Calculated properties

Calculations on trigonal Fe1 I1 O6 Pb1 (P312) with DFT (r2SCAN) yield a mean spins with what they induce (Fe) of 5 μB. With r2SCAN+U, we obtain for triclinic Cr1 O3 V1 (P1) a formation energy of -2.44 eV/atom. With DFT (r2SCAN), we obtain for orthorhombic pentacopper silicide (Amm2) an elastic constant (C44) of 56.9 GPa, an elastic constant (C55) of 27.6 GPa and an elastic constant (C66) of 61.2 GPa. With DFT (r2SCAN), we obtain for monoclinic N1 S2 Zr8 (C2/m) a resistivity times mean free path along worst axis of 21.9 ×10⁻¹⁶ Ω m².